DFT results

crystal & symmetry & system & functional & remark & direct MPE hole capture cross section at 150 K (initial charge 0) [cm²] & direct MPE hole capture cross section at 450 K (initial charge 0) [cm²] & nonradiative hole capture coefficient at 300 K, direct multiphonon emission, for a centre initially in charge state 0 [cm³/s] & local Arrhenius activation energy of the cross-section for capturing a hole at charge 0, near 300 K [eV] \\
\hline
4H-SiC & P63mc & C on Si's site next to interstitial H, on the hexagonal site of Si, net spin 0 μB at charge +1 and 1 μB at charge 0, in a metastable form at charge +1 & HSE06 + one-dimensional multiphonon theory & other routes probably dominate; such values missed their lab check badly, and real capture can be far faster & 6.6e-21 & 1e-20 & 5.8e-14 & 0.02 \\